First-principles data

amorphous In-Ga-Zn oxide (In:Ga:Zn = 3:1:2), O atom (bonded to 3 In and 1 Zn; 3.71 Å from the defect) at an O vacancy holding two H (charge +2; as one H on metal and a hydroxyl; the missing O was bonded to 4 In; nearest metals In at 2.0 Å, In at 2.2 Å, In at 2.3 Å, In at 2.5 Å and Ga at 3.5 Å) | LAK on r2SCAN geometries (remark: such values missed their lab check; a learned potential made the glass; includes a lasting rearrangement of the glass) | quadrupole coupling C_Q of ¹⁷O -1.49 MHz
amorphous InGaZnO4 with a low mass density of 5.53 g cm⁻³, O atom (bonded to 1 In, 1 Ga and 1 Zn; 2.50 Å from the defect) at an O vacancy holding two H (charge +2; as one H on metal and a hydroxyl; the missing O was bonded to 1 In and 2 Ga; nearest metals Ga at 1.7 Å, In at 2.2 Å, Ga at 2.5 Å, Zn at 3.0 Å and Ga at 3.5 Å) | HSE06 on r2SCAN geometries (remark: such values missed their lab check; a learned potential made the glass) | quadrupole coupling C_Q of ¹⁷O 5.82 MHz
non-crystalline Ga-Zn oxide of metal composition Ga:Zn = 1:5, O atom (bonded to 4 Zn; 2.76 Å from the defect) at an O vacancy holding two H (charge 0; as two H on metals; the missing O was bonded to 2 Ga and 1 Zn; nearest metals Ga at 1.7 Å, Zn at 1.9 Å, Ga at 2.9 Å, Zn at 3.4 Å and Zn at 3.6 Å) | HSE06 on r2SCAN geometries (remark: such values missed their lab check; a learned potential made the glass; includes a lasting rearrangement of the glass) | quadrupole coupling C_Q of ¹⁷O 2.85 MHz
amorphous In-Ga-Zn oxide (In:Ga:Zn = 1:1:4), O atom (bonded to 1 In, 1 Ga and 1 Zn at 1.82 to 2.08 Å), defect-free, quenched sample 4 | DFT-r2SCAN (remark: such values missed their lab check; a learned potential made the glass) | quadrupole coupling C_Q of ¹⁷O 5.12 MHz | field-gradient asymmetry η 0.56
a-InGaZnO (In:Ga:Zn = 10:1:1), O atom (bonded to 3 In and 1 Zn at 2.11 to 2.24 Å), defect-free quenched configuration #1 | DFT-r2SCAN (remark: such values missed their lab check; a learned potential made the glass) | quadrupole coupling C_Q of ¹⁷O 3.50 MHz | field-gradient asymmetry η 0.26
a-InGaZnO (In:Ga:Zn = 1:1:2), O atom (bonded to 2 In and 2 Zn at 1.92 to 2.16 Å), defect-free quenched configuration #4 | LAK on r2SCAN geometries (remark: such values missed their lab check; a learned potential made the glass) | quadrupole coupling C_Q of ¹⁷O 1.90 MHz
a-InGaZnO (In:Ga:Zn = 5:1:3), O atom (bonded to 3 In and 1 Zn; 2.79 Å from the defect) at an O vacancy (charge 0; the missing O was bonded to 3 In and 1 Zn; nearest metals Zn at 1.6 Å, In at 2.0 Å, In at 2.2 Å, In at 2.4 Å and In at 3.6 Å) | HSE06 on r2SCAN geometries (remark: such values missed their lab check; a learned potential made the glass; it may ionize in a larger cell) | quadrupole coupling C_Q of ¹⁷O -1.91 MHz
non-crystalline In-Ga oxide of metal composition In:Ga = 2:1, O atom (bonded to 2 In and 2 Ga; 3.49 Å from the defect) at an O vacancy (charge +2; the missing O was bonded to 3 In and 1 Ga; nearest metals Ga at 2.1 Å, In at 2.4 Å, In at 2.6 Å, Ga at 3.2 Å and In at 3.3 Å) | LAK on r2SCAN geometries (remark: such values missed their lab check; a learned potential made the glass) | quadrupole coupling C_Q of ¹⁷O 3.23 MHz
a-InGaZnO (In:Ga:Zn = 5:1:6), O atom (bonded to 1 In and 3 Zn; 3.25 Å from the defect) at an O vacancy holding two H (charge 0; as two H on metals; the missing O was bonded to 2 In and 1 Ga; nearest metals Ga at 1.8 Å, In at 2.1 Å, Zn at 3.0 Å, In at 3.2 Å and Zn at 3.4 Å) | LAK on r2SCAN geometries (remark: such values missed their lab check; a learned potential made the glass; includes a lasting rearrangement of the glass) | quadrupole coupling C_Q of ¹⁷O 3.20 MHz
a-InGaZnO (In:Ga:Zn = 1:3:2), O atom (bonded to 1 In, 1 Ga and 1 Zn at 1.84 to 2.16 Å), defect-free quenched configuration #2 | DFT-r2SCAN (remark: such values missed their lab check; a learned potential made the glass) | quadrupole coupling C_Q of ¹⁷O 5.28 MHz | field-gradient asymmetry η 0.46
non-crystalline In-Zn oxide of metal composition In:Zn = 5:1, O atom (bonded to 1 In and 2 Zn; 3.23 Å from the defect) at an O vacancy (charge +2; the missing O was bonded to 2 In and 1 Zn; nearest metals In at 1.9 Å, Zn at 2.0 Å, In at 2.2 Å, In at 3.0 Å and In at 3.2 Å) | HSE06 on r2SCAN geometries (remark: such values missed their lab check; a learned potential made the glass; the structure isn't a minimum in HSE06) | quadrupole coupling C_Q of ¹⁷O 5.09 MHz
non-crystalline In-Zn oxide of metal composition In:Zn = 2:1, O atom (bonded to 3 In; 3.21 Å from the defect) at interstitial H (charge +1; as a hydroxyl; nearest metals Zn at 2.3 Å, In at 2.6 Å, In at 2.7 Å, In at 2.8 Å and In at 2.8 Å) | LAK on r2SCAN geometries (remark: such values missed their lab check; a learned potential made the glass; the sign means little, as η is near 1) | quadrupole coupling C_Q of ¹⁷O -4.19 MHz
a-InGaZnO (In:Ga:Zn = 4:2:3), O atom (bonded to 3 In and 1 Zn; 3.10 Å from the defect) at interstitial H (charge -1; as H on metal; nearest metals In at 1.9 Å, In at 1.9 Å, Zn at 3.5 Å, Zn at 3.5 Å and In at 3.6 Å) | HSE06 on r2SCAN geometries (remark: such values missed their lab check; a learned potential made the glass; usually not the lowest form at this charge; includes a lasting rearrangement of the glass) | quadrupole coupling C_Q of ¹⁷O -1.75 MHz
amorphous In-Ga-Zn oxide (In:Ga:Zn = 2:1:2), O atom (bonded to 3 In at 2.03 to 2.36 Å), defect-free, quenched sample 4 | r2SCAN with semicore states (remark: such values missed their lab check; a learned potential made the glass) | quadrupole coupling C_Q of ¹⁷O 5.00 MHz
amorphous In2O3, O atom (bonded to 4 In at 2.12 to 2.22 Å), defect-free, quenched sample 2 | r2SCAN with semicore states (remark: such values missed their lab check; a learned potential made the glass) | quadrupole coupling C_Q of ¹⁷O -2.09 MHz
a-InGaZnO (In:Ga:Zn = 3:1:1), O atom (bonded to 2 In and 1 Ga; 3.68 Å from the defect) at interstitial H (charge -1; as a hydroxyl; nearest metals In at 2.5 Å, In at 2.6 Å, In at 2.7 Å, Zn at 2.8 Å and In at 2.8 Å) | HSE06 on r2SCAN geometries (remark: such values missed their lab check; a learned potential made the glass; metals trap two of the electrons, and in HSE06 such forms are almost never as stable as charge +1; includes a lasting rearrangement of the glass; the sign means little, as η is near 1) | quadrupole coupling C_Q of ¹⁷O -3.53 MHz
non-crystalline In-Ga oxide of metal composition In:Ga = 1:5, O atom (bonded to 3 Ga at 1.88 to 1.91 Å), defect-free quenched configuration #1 | DFT-r2SCAN (remark: such values missed their lab check; a learned potential made the glass) | quadrupole coupling C_Q of ¹⁷O 6.05 MHz | field-gradient asymmetry η 0.59
a-InGaZnO (In:Ga:Zn = 2:1:1), O atom (bonded to 4 In; 2.39 Å from the defect) at an O vacancy holding two H (charge 0; as two H on metals; the missing O was bonded to 1 In, 1 Ga and 1 Zn; nearest metals Zn at 1.5 Å, Ga at 2.0 Å, In at 2.2 Å, Ga at 2.8 Å and Zn at 3.7 Å) | LAK on r2SCAN geometries (remark: such values missed their lab check; a learned potential made the glass) | quadrupole coupling C_Q of ¹⁷O 2.64 MHz
non-crystalline In-Zn oxide of metal composition In:Zn = 1:3, O atom (bonded to 4 Zn; 3.13 Å from the defect) at interstitial H (charge -1; as a hydroxyl; nearest metals Zn at 2.2 Å, Zn at 2.4 Å, Zn at 2.4 Å, In at 2.6 Å and Zn at 2.7 Å) | LAK on r2SCAN geometries (remark: such values missed their lab check; a learned potential made the glass; it may ionize in a larger cell; metals trap two of the electrons, and in HSE06 such forms are almost never as stable as charge +1; includes a lasting rearrangement of the glass) | quadrupole coupling C_Q of ¹⁷O -2.34 MHz
a-InGaZnO (In:Ga:Zn = 4:1:1), O atom (bonded to 1 In, 2 Ga and 1 Zn; 3.39 Å from the defect) at an O vacancy holding one H (charge -1; as H on metal; the missing O was bonded to 3 In and 1 Zn; nearest metals Ga at 1.7 Å, In at 1.7 Å, In at 2.5 Å, In at 2.9 Å and Zn at 3.2 Å) | DFT-r2SCAN (remark: such values missed their lab check; a learned potential made the glass; metals trap two of the electrons, and in HSE06 such forms are almost never as stable as charge +1) | quadrupole coupling C_Q of ¹⁷O 1.58 MHz | field-gradient asymmetry η 0.14
non-crystalline Ga-Zn oxide of metal composition Ga:Zn = 1:1, O atom (bonded to 3 Ga; 2.74 Å from the defect) at interstitial H (charge -1; as H on metal; nearest metals Zn at 1.6 Å, Ga at 2.2 Å, Ga at 2.4 Å, Ga at 2.9 Å and Ga at 3.0 Å) | HSE06 on r2SCAN geometries (remark: such values missed their lab check; a learned potential made the glass; usually not the lowest form at this charge) | quadrupole coupling C_Q of ¹⁷O 5.98 MHz
a-InGaZnO (In:Ga:Zn = 1:2:1), O atom (bonded to 3 In and 1 Ga; 3.02 Å from the defect) at interstitial H (charge +1; as a hydroxyl; nearest metals Ga at 2.4 Å, Zn at 2.7 Å, In at 2.7 Å, Ga at 2.8 Å and In at 3.0 Å) | HSE06 on r2SCAN geometries (remark: such values missed their lab check; a learned potential made the glass) | quadrupole coupling C_Q of ¹⁷O 1.65 MHz